{"formula": "ordered Hf0.75Zr0.25O2", "sg": "P-4m2, No. 115", "case": "(001) biaxial strain, ε = -3%", "xc": "DFT-PBE", "εzz (z normal to the (001) plane) [%]": 1.555}
{"formula": "Pd2Co3", "sg": "R-3m, No. 166", "case": "(001) biaxial strain, ε = +0.8%", "xc": "DFT-PBEsol", "εzz (z normal to the (001) plane) [%]": -0.506}
{"formula": "scheelite calcium tungsten oxide", "case": "(001) biaxial strain, ε = -2%", "xc": "DFT-PBE", "εzz (z normal to the (001) plane) [%]": 1.624}
{"formula": "alpha-cristobalite SiO2", "sg": "P41212", "case": "+1.5% biaxial strain in the (001) plane", "xc": "DFT-PBEsol", "εzz (z normal to the (001) plane) [%]": 0.619}
{"formula": "ordered Ge0.9Si0.1", "sg": "I-4m2, No. 119", "case": "(001) biaxial strain, ε = +1.2%", "xc": "DFT-r2SCAN", "εzz (z normal to the (001) plane) [%]": -0.846}
{"formula": "ordered Ge2.5Si0.5N4", "sg": "I-4, No. 82", "case": "(001) biaxial strain, ε = +2.4%", "xc": "DFT-PBEsol", "εzz (z normal to the (001) plane) [%]": -2.623}
{"formula": "Pb2HfTiO6", "sg": "P4mm, No. 99", "case": "(001) biaxial strain, ε = +1.6%", "xc": "DFT-PBE", "εzz (z normal to the (001) plane) [%]": -2.754}
{"formula": "chalcopyrite copper gallium selenide", "sg": "I-42d, No. 122", "case": "(001) biaxial strain, ε = +1.6%", "xc": "DFT-PBEsol", "εzz (z normal to the (001) plane) [%]": -1.966}
{"formula": "W2NiCuAl4", "sg": "P4/mmm, No. 123", "case": "(001) biaxial strain, ε = +0.8%", "xc": "DFT-PBEsol", "εzz (z normal to the (001) plane) [%]": -1.018}
{"formula": "Co9PtNi2", "sg": "P4/mmm, No. 123", "case": "(001) biaxial strain, ε = +1.5%", "xc": "DFT-PBEsol", "εzz (z normal to the (001) plane) [%]": -1.810}
{"formula": "CdHgBr2I2", "sg": "P-4m2, No. 115", "case": "(001) biaxial strain, ε = -3%", "xc": "PBE+D3(BJ)", "εzz (z normal to the (001) plane) [%]": 4.404}
{"formula": "MgCd2ZnSe4", "sg": "I-4, No. 82", "case": "(001) biaxial strain, ε = +1.2%", "xc": "DFT-PBE", "εzz (z normal to the (001) plane) [%]": -1.544}
{"formula": "tetragonal gamma-lithium metaaluminate", "case": "(001) biaxial strain, ε = +1%", "xc": "DFT-PBEsol", "εzz (z normal to the (001) plane) [%]": -0.799}
{"formula": "ordered Mg0.5Zn0.5O", "sg": "P-4m2, No. 115", "case": "(001) biaxial strain, ε = -0.75%", "xc": "DFT-PBE", "εzz (z normal to the (001) plane) [%]": 1.124}
{"formula": "CuSn3O4", "sg": "P4mm, No. 99", "case": "(001) biaxial strain, ε = -0.5%", "xc": "rev-vdW-DF2", "εzz (z normal to the (001) plane) [%]": 0.581}
{"formula": "ZrTiN2", "sg": "P4/mmm", "case": "-1.2% biaxial strain in the (001) plane", "xc": "DFT-PBE", "εzz (z normal to the (001) plane) [%]": 0.617}
{"formula": "GdFe4Al8", "sg": "I4/mmm, No. 139", "case": "(001) biaxial strain, ε = -0.8%", "xc": "DFT-PBEsol", "εzz (z normal to the (001) plane) [%]": 0.319}
{"formula": "CuAu-ordered GaP0.5As0.5", "case": "(001) biaxial strain, ε = +1.6%", "xc": "DFT-PBE", "εzz (z normal to the (001) plane) [%]": -1.348}
{"formula": "Sr2RuTiO6", "sg": "P4/mmm", "case": "+1.6% biaxial strain in the (001) plane", "xc": "DFT-PBE", "εzz (z normal to the (001) plane) [%]": -0.963}
{"formula": "AgCuGa2Se4", "sg": "I-4", "case": "-1% biaxial strain in the (001) plane", "xc": "DFT-PBE", "εzz (z normal to the (001) plane) [%]": 1.248}
{"formula": "In4PAsSb2", "sg": "I-4, No. 82", "case": "(001) biaxial strain, ε = -1.5%", "xc": "DFT (LDA)", "εzz (z normal to the (001) plane) [%]": 1.720}
{"formula": "Ba2SrTi3O9", "sg": "P4mm", "case": "-2.4% biaxial strain in the (001) plane", "xc": "DFT-PBE", "εzz (z normal to the (001) plane) [%]": 5.787}
{"formula": "CoNi3Al4", "sg": "P4/mmm, No. 123", "case": "(001) biaxial strain, ε = -1.5%", "xc": "DFT-PBEsol", "εzz (z normal to the (001) plane) [%]": 2.285}
{"formula": "rutile hafnium dioxide", "case": "(001) biaxial strain, ε = -3%", "xc": "DFT-PBE", "εzz (z normal to the (001) plane) [%]": 2.060}
{"formula": "rutile magnesium difluoride", "sg": "P42/mnm, No. 136", "case": "(001) biaxial strain, ε = +0.8%", "xc": "DFT-PBE", "εzz (z normal to the (001) plane) [%]": -0.475}
{"formula": "InGa2PBi2", "sg": "I-4m2, No. 119", "case": "(001) biaxial strain, ε = -3%", "xc": "DFT-PBEsol", "εzz (z normal to the (001) plane) [%]": 3.495}
{"formula": "BaYAgCuO5", "sg": "P4mm, No. 99", "case": "(001) biaxial strain, ε = +1%", "xc": "DFT-PBE", "εzz (z normal to the (001) plane) [%]": -1.163}
{"formula": "TaRuCoAl", "sg": "P4mm, No. 99", "case": "(001) biaxial strain, ε = +0.75%", "xc": "DFT-PBEsol", "εzz (z normal to the (001) plane) [%]": -0.502}
{"formula": "Ag3CuNi2Sn2", "sg": "P-4m2, No. 115", "case": "(001) biaxial strain, ε = +1.6%", "xc": "DFT-PBEsol", "εzz (z normal to the (001) plane) [%]": -2.988}
{"formula": "anatase TiO2", "sg": "I41/amd", "case": "+2% biaxial strain in the (001) plane", "xc": "DFT-PBEsol", "εzz (z normal to the (001) plane) [%]": -2.776}
{"formula": "Sr2TiSnO6", "sg": "I4/m", "case": "-0.5% biaxial strain in the (001) plane", "xc": "DFT-PBEsol", "εzz (z normal to the (001) plane) [%]": 0.359}
{"formula": "copper indium selenide", "sg": "P-4m2, No. 115", "case": "(001) biaxial strain, ε = -2%", "xc": "DFT-r2SCAN", "εzz (z normal to the (001) plane) [%]": 2.604}